First-principles data

| Crystal | Case | Functional | Remark | Result |
|---|---|---|---|---|
| aqueous-phase attack of the H2PO4⁻ ion that cleaves the Si–N bond of SiH(OH)2-NHSiH3 (a cluster representing silicon nitride) | 3 further explicit waters, etchant at 1 mol/L, associative path | LC-ωPBE-D3(BJ)/SMD//B3LYP-D4 | this method missed its lab check; no saddle was found, so a constrained structure stands in for it; in ωB97M-V/SMD it lies below a neighboring minimum, so is no barrier from that side | Gibbs energy of the second transition state relative to the separated reactants (Si-N breaks, 25 °C) -0.1 kJ/mol |
| wet-etch step in which HF in water breaks the Sn-O bond of the SnO2 cluster model Sn(OH)3-OSn(OH)3 | 6 further explicit waters, etchant at 1 mol/L, a path on which the metal first binds the new group | ωB97M-V/C-PCM//B3LYP-D4 | this method missed its lab check; in ωB97M-V/SMD it lies below a neighboring minimum, so is no barrier from that side; includes the metal's uptake of water; the metal may hold too few waters; forms with a further bridge, which can be much lower, were left out | Gibbs energy of the second transition state relative to the separated reactants (2 H transfers, 25 °C) -98.6 kJ/mol |
| attack of OH⁻, accompanied by N(CH3)4⁺, that cleaves the Si–Ge bond of SiH(GeH3)2-GeH3 (a molecular model of SiGe) in water | 3 further explicit waters, etchant at 1 mol/L, its parts already together, associative path | ωB97M-V/C-PCM//B3LYP-D4 | this method missed its lab check; no saddle was found, so a constrained structure stands in for it | Gibbs energy of the second transition state relative to the separated reactants (Si-Ge breaks, 25 °C) 21.1 kJ/mol |
| the aqueous cleavage of the Ti-N bond of Ti(OH)3-NHTi(OH)3 (a cluster model of the oxidised surface of a nitride of Ti) by HF | 3 further explicit waters, etchant at 1 mol/L, a path on which the metal first binds the new group | r²SCAN-D4/SMD//B3LYP-D4 | this method missed its lab check; no saddle was found, so a constrained structure stands in for it; includes the metal's uptake of water; the metal may hold too few waters; forms with a further bridge, which can be much lower, were left out | Gibbs energy of the second transition state relative to the separated reactants (Ti-N breaks, 25 °C) -46.6 kJ/mol |
| aqueous cleavage of the Si-O bond of Si(OH)3-OGe(OH)3 (a cluster model of SiGe's oxide) by HF2⁻ with NH4⁺ | 3 further explicit waters, etchant at 1 mol/L, its parts already together, associative path | PBE0-D3(BJ)/SMD//B3LYP-D4 | this method missed its lab check; in ωB97M-V/SMD it lies below a neighboring minimum, so is no barrier from that side | Gibbs energy of the second transition state relative to the separated reactants (H transfer, 25 °C) 24.0 kJ/mol; Gibbs energy of the third transition state relative to the separated reactants (Si-O breaks, 25 °C) 29.6 kJ/mol |
| aqueous-phase rupture of the Si–O linkage by the HF2⁻ ion in gallium silicate modeled as the cluster SiF3-OGa(OH)2(H2O) | 3 further explicit waters, etchant at 1 mol/L, associative path | ωB97M-V/C-PCM//B3LYP-D4 | this method missed its lab check; in ωB97M-V/SMD it lies below a neighboring minimum, so is no barrier from that side; includes the metal's uptake of water; the metal may hold too few waters; forms with a further bridge, which can be much lower, were left out | Gibbs energy of the second transition state relative to the separated reactants (2 H transfers, 25 °C) -37.1 kJ/mol; Gibbs energy of the fourth transition state relative to the separated reactants (3 H transfers, 25 °C) -22.9 kJ/mol |
| acid hydrolysis of the Si–N bond in the silicon nitride cluster model Si(NHSiH3)2F-NHSiH3 by H3O⁺ in aqueous solution | 3 further explicit waters, etchant at 1 mol/L, associative path | ωB97M-V/C-PCM//B3LYP-D4 | this method missed its lab check; in ωB97M-V/SMD it lies below a neighboring minimum, so is no barrier from that side | Gibbs energy of the second transition state relative to the separated reactants (H transfer, 25 °C) 37.2 kJ/mol; Gibbs energy of the third transition state relative to the separated reactants (H transfer, 25 °C) 34.6 kJ/mol |
| H3PO4-assisted reaction of H2O with Si(SiH3)2(OH)-H (Si cluster model) that breaks the Si–H bond in aqueous solution | 3 further explicit waters, etchant at 1 mol/L, associative path | ωB97M-V/C-PCM//B3LYP-D4 | this method missed its lab check; in ωB97M-V/SMD it lies below a neighboring minimum, so is no barrier from that side | Gibbs energy of the second transition state relative to the separated reactants (H transfer, 25 °C) 109.4 kJ/mol |